Computed values

r2SCAN meta-GGA run on InGaZnO₄ (amorphous, low density, 4.75 g/cm³), Ga atom (bonded to 4 O at 1.80 to 1.92 Å), defect-free, quenched sample 1 (remark: such values missed their lab check; a learned potential made the glass) finished: ⁷¹Ga NMR quadrupolar coupling parameter C_Q = -21.5 MHz, asymmetry η_Q of the quadrupole coupling tensor = 0.38
r2SCAN meta-GGA run on amorphous Ga2O3, Ga atom (bonded to 5 O at 1.89 to 2.11 Å), defect-free, quenched sample 3 (remark: such values missed their lab check; a learned potential made the glass) finished: ⁷¹Ga NMR quadrupolar coupling parameter C_Q = 18.1 MHz, asymmetry η_Q of the quadrupole coupling tensor = 0.77